[HISS] H interstitial near the amorphous Al2O3/amorphous In3GaZn2O8 interface, 0.2 Å into the amorphous Al2O3 from interface 2, bonded to 1 O at charge +1, bonded to 1 Ga at charge -1 (remark: one site in one model; the H stays a proton, with its electrons on the stack's own atoms; its depth differs with its charge; the same calculation in HSE06 missed its lab check): effective correlation energy U (charge 0) = -2.58 eV
[rev-vdW-DF2//r2SCAN+rVV10] amorphous HfO2 with 6.7 OH per nm², reaction O-H* + Hf(NEtMe)4 → O-Hf(NEtMe)3* + HNEtMe (Hf(NEtMe)4 = tetrakis(ethylmethylamido)hafnium) at a full inhibitor layer of (dimethylamino)trimethylsilane (bound by SiMe3(NMe2) + H* → SiC3H9* + C2H7N; 2.5 per nm²), less one molecule per cell,, 1.19 nm² cell (remark: not checked against measurements; one patch of a glass that a learned potential made): reaction energy (from the separated reactants to the adsorbed products) = -1.08 eV, reaction energy (from the separated reactants to the separated products) = -1.52 eV
[PBEsol on r2SCAN+rVV10 geometries] H_O at the 180° domain wall on (010) in polar orthorhombic Hf0.5Zr0.5O2 (space group Pca2_1), with the tetragonal pattern reversed and the polar layers in register, which is locally Pbca, cations ordered in planes that alternate along c, charge +1, defect at (0.25, 0.75, 0.25) of the non-polar parent's cell, 3-fold O site, one defect per 53 Å² of wall, wall moving with oxygen crossing the cation plane (remark: not checked against measurements; uncorrected for its images' field, which can attract the wall): barrier for the wall to step through the defect (easier direction) = 0.695 eV, barrier for the wall to step through the defect (harder direction) = 0.784 eV, highest overall climb for the wall to pass the defect (easier direction) = 0.862 eV, highest overall climb for the wall to pass the defect (harder direction) = 0.866 eV
[HSE06] regular Si-N bond near the interface of Si3N4 on the polar faces of GaN, 1.1 Å into the amorphous Si3N4 from interface 2, the N face, (000-1), of GaN against Si3N4, total charge 0, reaction: Si-N + HF → Si-F + H-N (remark: one path at one site in one model; the bonds that change differ from those named; may include a change elsewhere in the stack; not checked against measurements): forward barrier = 2.87 eV, reverse barrier = 3.24 eV, reaction energy (final less initial state) = -0.38 eV
[ωB97M-V//ωB97X-D3(BJ)] gaseous RhF(OH), name: fluoro(hydroxo)rhodium (remark: not checked against measurements): vertical ionization energy = 10.15 eV, adiabatic ionization energy = 9.92 eV, vertical electron affinity = 2.00 eV, adiabatic electron affinity = 2.20 eV, anion vertical detachment energy = 2.39 eV
[r2SCAN] elemental silicon-I, Sn–vacancy pair moving on the Si sublattice, path: the lowest for long-range travel, charge -1 (remark: this method missed its lab check): migration barrier at a hydrostatic volume change of -1.5% = 1.406 eV, migration barrier at a hydrostatic volume change of +1.5% = 1.482 eV, migration barrier at -2% biaxial strain in the (001) plane in the most favourable orientation = 1.299 eV, migration barrier at +2% biaxial strain in the (001) plane in the most favourable orientation = 1.485 eV, migration barrier at -1% strain under uniaxial stress along [110] in the most favourable orientation = 1.421 eV, migration barrier at +1% strain under uniaxial stress along [110] in the most favourable orientation = 1.461 eV
[r2SCAN+rVV10 on rescaled rev-vdW-DF2 geometries] Al-terminated Al3Ta(110) with one Ta atom 4.0 Å below the surface replaced by Si, Si relaxes off the site (remark: the same calculation in rev-vdW-DF2 missed its lab check on pure metals): substitution energy (Si taken from solid Si, Ta returned to solid Ta) = 2.76 eV
[ωB97M-V//r2SCAN+rVV10] a-Al2O3 with an OH site density of 7.2 sites/nm², reaction Mo(CO)6 → Mo(CO)5* + CO at a full inhibitor layer of hexanethiol (bound by HexSH + OH* → C6H13S* + H2O; 4.5 per nm²), 1.11 nm² cell (remark: not checked against measurements; from a constrained structure, not a true saddle; one patch of a glass that a learned potential made; the slab has a lower form): transition-state energy (relative to the separated reactants) = 4.58 eV, activation barrier (from the adsorbed state) = 5.05 eV
[ωB97X-D3(BJ)] gaseous AlOF2, name: difluorooxoaluminium: zero-point energy = 0.204 eV
[ωB97M-V/SMD//B3LYP-D4] the aqueous cleavage of the Si-O bond of Si(OH)3-OTi(OH)3 (a cluster model of a silicate of Ti) by OH⁻, 3 further explicit waters, etchant at 1 mol/L, associative path (remark: this method missed its lab check; the metal has fewer neighbors than in many solids, so may react far more easily than its film; the metal may hold too few waters; forms with a further bridge, which can be much lower, were left out): Gibbs energy barrier at 25 °C (largest rise from the reactants or any minimum reached first) = 81.6 kJ/mol, log10 of the Eyring rate per bond in s⁻¹ (25 °C, 1 mol/L of etchant) = -1.5
[HSE06 on r2SCAN geometries] amorphous oxide of In and Zn in the atomic ratio 1:1, O atom (bonded to 1 In and 3 Zn; 2.91 Å from the defect) at an O vacancy holding one H (charge +1; as H on metal; the missing O was bonded to 3 In and 1 Zn; nearest metals Zn at 1.9 Å, In at 2.2 Å, In at 2.6 Å, In at 2.7 Å and Zn at 2.7 Å) (remark: such values missed their lab check; a learned potential made the glass): quadrupole coupling C_Q of ¹⁷O = 1.44 MHz
[r2SCAN+rVV10//rev-vdW-DF2] RuO(tmm) adsorbed on Ru(0001), tmm: trimethylenemethane (remark: the same calculation in rev-vdW-DF2 missed its lab check): formation energy (against Ru(s), CH4(g), H2O(g) and H2(g)) = 3.45 eV
[HISS + transition-state theory with a kT/h prefactor] an O vacancy near the interface of HfO2 on Si(001), 1.1 Å into the amorphous HfO2 from interface 1, the upper (001) face of Si against HfO2, total charge +1, reaction: H in the O vacancy → the vacancy + H on a nearby anion (remark: one path at one site in one model; not checked against measurements): log10 of the zero-point-corrected forward rate per second (at 125 °C) = -8.1, log10 of the zero-point-corrected forward rate per second (at 400 °C) = 0.7
[rev-vdW-DF2] Co(iPr-amd)2 adsorbed on Si-terminated CoSi2(111), iPr-amd: N,N'-diisopropylacetamidinate (remark: this method missed its lab check): adsorption energy (negative if bound) = -2.64 eV, formation energy (against Co(s), CH4(g), NH3(g) and H2(g)) = 12.62 eV
[PBE0-D3(BJ)//ωB97X-D3(BJ)] the gas-phase ion-pair formation e⁻ + AsF2Cl → AsF2⁺ + Cl⁻ + e⁻ (remark: not checked against measurements): thermochemical threshold energy at 0 K = 9.11 eV
[harmonic transition-state theory on RPBE//rev-vdW-DF2] I atom transfer from adsorbed CH3I to the Si-terminated (112) surface of tetragonal WSi2, leaving CH3*: log10 of the forward rate constant in s⁻¹ (200 °C) = 6.9, log10 of the forward rate constant in s⁻¹ (300 °C) = 7.7, log10 of the forward rate constant in s⁻¹ (400 °C) = 8.4, log10 of the backward rate constant in s⁻¹ (300 °C, per site at unit coverages) = -10.9, log10 of the reaction probability per collision from the gas (300 °C) = -7.4